With hybrid DFT (HSE06), we obtain for the (310) surface of AlF3 (space group P4/mbm) (ending in AlF3 over 2 F, from the bulk band edges) an E_vac − E_CBM of 1.74 eV.

With r²SCAN+rVV10, we obtain for the (010) surface of Sr₅SeS₄ (space group C2/m, No. 12) (Sr₅SeS₄-terminated, with Sr₅SeS₄ beneath, from the bulk band edges) an E_vac − E_CBM of 2.12 eV.

With hybrid DFT (HSE06), we obtain for the (010) surface of patronite vanadium tetrasulphide (S-terminated, with 2 S beneath, from the bulk band edges) an E_vac − E_CBM of 3.31 eV.

With DFT (r2SCAN), we obtain for the (010) surface of Al₄SiO₈ (space group C2/m, No. 12) (Al₄SiO₈-terminated, with Al₄SiO₈ beneath, from the bulk band edges) an E_vac − E_CBM of 1.10 eV.

Calculations on the (001) surface of C₆H₇BrN₂O₃Pb (space group P2₁/c, No. 14) (H-terminated, with 2 H (out of H₂N), N (out of H₂N), C and C beneath, from the bulk band edges) with r²SCAN+rVV10 yield an E_vac − E_CBM of 3.59 eV.

With hybrid DFT (HSE06), we obtain for the (110) surface of Mg₂VO₄ (space group I4₁/amd, No. 141) (terminated by half a layer of Mg₂O₄, with V beneath, from the bulk band edges) an E_vac − E_CBM of 3.46 eV.

With DFT (r2SCAN), we obtain for the (001) surface of Ca₃Al₂P₄ (space group C2/c, No. 15) (terminated by half a layer of Ca, with Al beneath, from the bulk band edges) an E_vac − E_CBM of 2.32 eV.

Calculations on the (11-20) surface of MgCdSeS (space group R3m) (ending in MgCdSeS over MgCdSeS, from the bulk band edges) with hybrid DFT (HSE06) yield an E_vac − E_CBM of 3.88 eV.